transition-state theory on optB88-vdW//r2SCAN+rVV10 (no better than guessing on published processes) run on clean ruthenium (0001) versus OH-terminated amorphous HfO2 (6.7 OH/nm²), initial uptake of tetrakis(dimethylamido)hafnium after the inhibitor N,N-dimethylaniline (100 Pa; a layer with a one-molecule gap in each cell wherever it stays), precursor at 10 Pa (remark: r2SCAN+rVV10 missed its lab check on sticking probabilities; first steps on ideal surfaces, not a film's selectivity; one patch of a glass that a learned potential made; this approach missed its lab check on selectivity; uptake on Ru(0001) may be too high) finished: log10 of the uptake rate on Ru(0001) over that on HfO2 (150 °C) = 0.0, log10 of the uptake rate on Ru(0001) over that on HfO2 (250 °C) = 0.0, log10 of the uptake rate on Ru(0001) over that on HfO2 (350 °C) = 0.0